First-principles data

A La_Hf-C_O pair in polar orthorhombic HfO₂ [Pca2₁] (in its lowest form at each charge) was studied in HSE06 hybrid DFT (remark: the supercell may bias an open shell's anisotropy; a charge isn't stable at this strain; not checked against measurements), where its defect level E(+1/0) − E_v, (001) biaxial strain of +2% equals 3.577 eV and its thermodynamic transition level ε(+1/0) relative to the valence band maximum, uniaxial stress along [100] giving +1% strain equals 3.361 eV. Within HSE06 hybrid DFT, the point defect Mn_Hf in zircon-type HfSiO₄ (charge -1, spin 2, about C2v symmetry, nucleus: Si with 4 O at 1.63 to 1.64 Å, 3.62 Å from the atom with the most spin, mean of 2 alike) (remark: the isotropic part lacks core polarization) is found to have a ²⁹Si A-tensor principal component of least magnitude of -1.80 MHz, a ²⁹Si principal hyperfine coupling constant (intermediate in magnitude) of -1.80 MHz and a largest-magnitude principal value of the ²⁹Si hyperfine tensor of -3.07 MHz. Within transition-state theory on r²SCAN+rVV10, the reaction Si-O + H2 → Si-H + H-O of one molecule with one Si-O bond in amorphous SiO2 of low density (at one 1.61 Å bond picked as typical, with the attacked Si bonded to 4 O, and the leaving O to 2 Si at an angle of 125° to the bond) (remark: not checked against measurements; the glass is a bond-switching model; leaves out any barrier to the bond's final parting; no tunnelling or back reaction) is found to have a log10 of the pre-exponential factor in s⁻¹ at 25 °C, including the zero-point contribution of 11.0, a log10 of the first-order rate constant in s⁻¹ at 400 °C for a molecule adjacent to the bond of -8.7, a log10 per-bond rate (s⁻¹, equilibrated with 1 bar of gas, 400 °C) of -13.6, a log10 of the pre-exponential factor in s⁻¹ at 400 °C, including the zero-point contribution of 11.1, a log10 of the first-order rate constant in s⁻¹ at 900 °C for a molecule adjacent to the bond of -0.4 and a log10 per-bond rate (s⁻¹, equilibrated with 1 bar of gas, 900 °C) of -5.1. Within HSE06 hybrid DFT, a Si dangling bond back-bonded to three O atoms near the interface of SiO₂ on Si₀.₅Ge₀.₅(001) strained to Si (3.6 Å into the amorphous SiO2 from interface 2, total charge 0, reaction: Si-H → bare Si + H on a nearby anion) (remark: one path at one site in one model; this method missed its lab check) is found to have a ΔE‡ (forward) of 3.75 eV, a back-reaction barrier, E_b,rev of 1.29 eV and an energy of reaction (final minus initial state) of 2.46 eV. the amorphous phase of Ni₄₈Al₁₂N₄₀ (melt-quenched, begun with parallel moments) was studied in GGA-PBEsol (remark: some light atoms bonded to each other; partly a metal with trapped N2 molecules; its elements have begun to separate, so it may depend on the cell's size; not fully relaxed; a learned potential made the glass), where its approximate Ni contribution to the projected density of states at the Fermi level equals 86 %, its approximate Al contribution to the projected density of states at the Fermi level equals 1 % and its approximate N contribution to the projected density of states at the Fermi level equals 13 %. Within HSE06 on r²SCAN geometries, an O atom (bonded to 3 Zn; 3.74 Å from the defect) at interstitial H (charge -1; as a hydroxyl; nearest metals Ga at 2.4 Å, Zn at 2.4 Å, Zn at 2.5 Å, Zn at 2.6 Å and Zn at 2.7 Å) in amorphous Ga-Zn-O with Ga:Zn = 1:2 (remark: such values missed their lab check; a learned potential made the glass; metals trap two of the electrons, and in HSE06 such forms are almost never as stable as charge +1) is found to have a ¹⁷O quadrupolar coupling constant C_Q of 4.84 MHz. The point defect N_O in anatase TiO₂ [I4₁/amd] (net spin 1 μB at charge +2 and 0 μB at charge +1, in a metastable form at charge +1) was studied in r2SCAN meta-GGA (remark: one charge is never the lowest (negative U); it has rearranged away from the named sites; a lower electronic state was found; one vibration describes it poorly; the host also self-traps holes; such barriers missed their lab check, and real ones can be far lower), where its height of the crossing point above the initial-state minimum in the configuration coordinate diagram, hole capture at q = +1 equals 0.25 eV and its Marcus hole-capture barrier, q = +1 equals 0.19 eV. Within harmonic transition-state theory on rev-vdW-DF2, the reaction Ir(CH₂CHCH₂)* + O* → Ir(CH₂CHCH)* + OH* on the Ir(100) surface (remark: this method missed its lab check on barriers) is found to have a log10 k_fwd (s⁻¹ per site, unit coverages) at 200 °C of 6.1, a log10 k_fwd (s⁻¹ per site, unit coverages) at 300 °C of 7.3, a log10 k_fwd (s⁻¹ per site, unit coverages) at 400 °C of 8.1 and a log10 of the backward rate constant in site⁻¹ s⁻¹ at 300 °C and unit coverages of 4.9. interstitial O near the interface of HfO2/SiO2 on Si(110) (4.1 Å into the amorphous HfO2 from interface 3, the second interface of SiO2 with HfO2, bonded to 2 Hf + 1 O at charge 0, bonded to 3 Hf at charge -2) was studied in HSE06 hybrid DFT (remark: one site in one model), where its net magnetic moment (spin only) in charge state 0 equals 0.00 μB, its closest-neighbor bond length of the O atom, to another O, charge state 0 equals 1.441 Å and its IAO partial charge on O (charge state 0) equals -0.42 e. Interstitial F next to interstitial O in zinc-blende SiGe [F-43m] (an ordered alloy, charge 0, spin 1/2, about Cs symmetry, nucleus: Si with 4 Ge at 2.38 to 2.40 Å, 2.38 Å from the atom with the most spin) was studied in r²SCAN on HSE06 geometries (remark: this charge is never the stable one; sensitive to the k-mesh), where its net spin within the atom's Voronoi cell equals 0.046 electrons. Within HSE06 ΔSCF on r²SCAN geometries, an O atom (neighbours Zn at 1.83 Å (which has 3 O), Zn at 1.95 Å (5 O), Zn at 1.97 Å (4 O); 2.78 Å from the defect) at interstitial H (charge -1; as H on metal; nearest metals In at 1.8 Å, In at 2.7 Å, Zn at 2.8 Å, Zn at 2.9 Å and Zn at 3.5 Å) in amorphous In-Ga-Zn oxide (In:Ga:Zn = 2:1:1) (remark: not checked against measurements; a learned potential made the glass; usually not the lowest form at this charge; without the cell's charged background, about 0.2 eV higher per unit of positive charge) is found to have an O 1s core-level shift (CLS) from the mean O binding energy in the pristine film of -0.72 eV. The reaction H(g) → H(surface) on H-covered GaAs(110) at a coverage of 4.4 H atoms/nm², starting from the clean surface (1.35 nm² cell) was studied in r²SCAN+rVV10 (remark: this method missed its lab check on metals), where its mean ΔE_rxn from zero up to this coverage equals -2.50 eV. Fe on Y's site in cubic Y2O3 [Ia-3] (on the 8a site with 6 O neighbours at a mean 2.28 Å) was studied in r²SCAN with HSE06 band edges (remark: this method missed its lab check), where its highest stable charge q equals 2 e. Within HSE06 hybrid DFT, the point defect Ba_Zr in monoclinic ZrO₂ (net spin 2 μB at charge +2 and 1 μB at charge +1) (remark: the same atoms are lower as another defect; the host itself traps this carrier about as well) is found to have a (2+/+) charge transition level above the VBM of 0.57 eV and a (2+/+) charge transition level below the CBM of 4.72 eV. Within rev-vdW-DF2, the reaction HCOOH* → HCO* + OH* on Rh(111) precovered with 2.5 Me-amd per nm² (1.57 nm² cell, Me-amd: N,N'-dimethylacetamidinate) (remark: this method missed its lab check on clean surfaces' barriers; the barrier may be too high, as the path starts above the reactants' lowest state; the clean surface's value is doubtful; the clean surface's cell may differ in width) is found to have a TS energy shift, covered minus clean surface, gas-referenced of -0.12 eV. Within G0W0@ωB97X-D3(BJ)//ωB97X-D3(BJ), gaseous CoCp(OH2) (name: aqua(cyclopentadienyl)cobalt) (remark: not checked against measurements) is found to have an ionization energy of occupied level 13, counted from the highest, degenerate levels grouped of 14.8 eV, an ionization energy of occupied level 14, counted from the highest, degenerate levels grouped of 16.7 eV, an ionization energy of occupied level 15, counted from the highest, degenerate levels grouped of 16.9 eV, an ionization energy of occupied level 16, counted from the highest, degenerate levels grouped of 17.1 eV, an ionization energy of occupied level 17, counted from the highest, degenerate levels grouped of 20.6 eV and an ionization energy of occupied level 18, counted from the highest, degenerate levels grouped of 21.6 eV.